Simulation summary

When La on Hf's site in monoclinic HfO2 (P21/c) (charge +2, spin 3/2, about C1 symmetry, nucleus: O with 1 O at 2.09 Å and 4 Hf at 2.20 to 2.45 Å, 8.04 Å from the atom with the most spin) is calculated with HSE06 hybrid DFT (remark: a lower, rearranged state exists), the principal component of A(¹⁷O) with the smallest absolute value is -0.18 MHz, the ¹⁷O principal hyperfine coupling constant (middle by magnitude) is -0.49 MHz, the largest-magnitude principal value of the ¹⁷O hyperfine tensor is -74.3 MHz and the core-polarization contribution to the ¹⁷O isotropic hyperfine coupling constant is 21.1 MHz.

We ran harmonic transition-state theory on rev-vdW-DF2 on the reaction Ir(hfac)(CO)2* → Ir(hfac)(CO)* + CO* on Ir(211) precovered with 7.7 NH per nm² (1.82 nm² cell, hfac: hexafluoroacetylacetonate) (remark: this method missed its lab check on clean surfaces' barriers; may be too fast, as any rise to the separated fragments isn't counted) and found that its decadic logarithm of the reactive sticking coefficient at 300 °C in the absence of blocking by the layer is 0.0.

When one Mn atom on free-standing pristine monolayer h-BN, at 6% biaxial tension (where it lands) is calculated with r2SCAN+rVV10, the QB(Mn) is 0.05 e, the μ_Mn (Hirshfeld) is 5.01 Bohr magnetons, the net spin magnetization is 5 Bohr magnetons, the shortest Mn-N distance is 3.42 Å and the shortest Mn-B distance is 3.70 Å.

We ran RPBE on diffusion of the interstitial C along the coincidence interface of NiAl(110) with O-terminated α-quartz SiO2(0001) (matched at 15:8 surface cells, rotated by 30°, SiO2 strained by 2.9% and 0.8%) (remark: the same calculation in r2SCAN missed its lab check; an idealized interface; some host atoms leave their sites in the lowest form) and found that its energy of the defect at the boundary minus that of the same defect in bulk NiAl is -2.32 eV.

We ran HSE06 on r2SCAN geometries on ZnSe (F-43m) at 6.25% Li occupancy of the Zn site (1.4×10²¹ Li atoms per cm³) (periodic array of neutral dopants, at the undoped r2SCAN lattice, no spin-orbit coupling) (remark: not checked against measurements) and found that its number of delocalised holes introduced per dopant is 1 and its calculated Eg (undoped host) is 2.377 eV.

When t-HfO₂:Sc (P42/nmc) with 6.25% Sc on the cation sublattice and 1.56% charge-compensating V_O on the O sublattice (clamped to the polar phase's (111) plane at +2% biaxial strain, in its own lowest orientation, one quasi-random Hf30Sc2O63 cell) is calculated with r2SCAN meta-GGA (remark: the same calculation in r2SCAN+rVV10 missed its lab check; the tetragonal cell is distorted, and is tetragonal only on average), the energy difference from the polar Pca2_1 film, E − E_film(Pca2_1) is 25.5 meV per formula unit.

When Ag diffusion in bulk bcc Mo is calculated with RPBE (remark: the same calculation in r2SCAN missed its lab check), the total activation energy for diffusion is 3.53 eV.

We ran r2SCAN on r2SCAN+rVV10 geometries on the reaction Sn-O + HBr → Sn-Br + H-O of one molecule with one Sn-O bond in amorphous SnO2 (at one 2.23 Å bond picked for a low transition state, with the attacked Sn bonded to 6 O, and the leaving O to 3 Sn at angles of 99° and 147° to the bond) (remark: the same calculation in r2SCAN+rVV10 missed its lab check on reaction energies; a learned potential made the glass; other bonds change too; the search is unsure in glasses with a metal; the molecule splits at another bond first; the energy may include a settling of the glass) and found that its reaction energy relative to the gas-phase molecule and the pristine glass (negative = exothermic) is 1.04 eV.

When an m-ZrO₂ (001) slab in vacuum (P21/c, 6 cation layers) (2×1 cell, bare, doped with 1 Al for Zr and 1 F for O per 54 Å² cell, dopants in the outermost cation layer) is calculated with LDA on r2SCAN+rVV10 geometries (remark: not checked against measurements), the energy of solution per Al ion, corundum and HF taken up, monoclinic ZrO₂ and H₂O given off is -1.219 eV per Al and the change in the vacuum level difference across the slab relative to the undoped slab (surface closer to the dopants minus surface farther away) is 0.33 eV.

We ran rev-vdW-DF2 on solid Y(thd)3(bipy) (molecular crystal, space group P-1, 2 formula units per primitive cell, hypothetical packing copied from the Dy analogue) (remark: this method missed its lab check on differences between like compounds; melting and decomposition are ignored; this method overstates metal-organics' vapor pressures, on average over tenfold; this functional's sublimation energies depend on the pseudopotentials) and found that its vapour pressure at 25 °C expressed as log₁₀(p/Pa) is -12.5, its vapour pressure at 175 °C expressed as log₁₀(p/Pa) is -0.7, its vapour pressure at 225 °C expressed as log₁₀(p/Pa) is 1.7, its vapour pressure at 275 °C expressed as log₁₀(p/Pa) is 3.5 and its T_subl at p_sat = 1 Torr is 510 K.

We ran LAK on r2SCAN geometries on germanium-doped InAlP₂ (P-4m2) containing 3.4×10²⁰ cm⁻³ of substitutional Ge_In (3.12% of that sublattice) (ordered alloy, periodic array of neutral dopants, at the undoped r2SCAN lattice, no spin-orbit coupling) (remark: not checked against measurements) and found that its calculated minority-spin in-gap impurity band centroid above the valence band edge is 2.23 eV, its calculated minimum energy E_min of the impurity-derived minority-spin gap states (vs. VBM) is 1.98 eV, its calculated in-gap IB maximum, E_max − Ev (minority spin) is 2.34 eV, its occupancy of the minority-spin in-gap impurity band is 2 %, its proportion of the impurity-induced minority-spin gap states residing on germanium is 26 % and its contribution from the neighbours of Ge to the impurity band in the band gap (minority spin) is 37 %.

When [Pb(CH₂N₅)₂(H₂O)₃](aq) (roughly square pyramidal, singlet, ligand bound by 2 ring N; ligand, in any protonation state: 5-aminotetrazolate) is calculated with B3LYP-D4/C-PCM with no outer waters, the O-H bond distance (most positive H) is 0.970 Å, the zero-point energy (ZPE) is 472.8 kJ/mol and the co-ordination number of the lead centre is 5.